Simulation summary

Calculations on ordered ZnTe0.75Se0.25 (space group R-3m) with PET-MAD-S 1.6+D3(BJ) (machine-learned potential) yield a formation energy of -0.52 eV per atom.
With HSE06, we obtain for Ta5TiFe2 (space group P-4m2) a formation energy of 0.33 eV per atom.
Calculations on ordered Nb3In0.5Ga0.5 (space group Pm-3) with PET-MAD-S 1.6 (machine-learned potential) yield a formation energy of -0.15 eV per atom.
With r2SCAN+D4, we obtain for ordered In0.4Al0.4Ga0.2P0.8As0.2 (space group Imm2) (remark: doubtful: it includes the strain energy of another functional's geometry) a formation energy of -0.52 eV per atom.